Formula	Space group	Case	Functional	Near-Fermi-level density of states (DOS, window half-width ≈ 0.4 eV) [states/eV per atom]	Spin polarization around the Fermi energy [%]	net spin magnetic moment per cell [μB]	Maximum local spin moment [μB]
NbCo2Te3	P2_1/m	neutral missing Co atom (V_Co) (9-fold site), 24-atom supercell	r2SCAN+rVV10	0.511	-38.66	8.354	1.680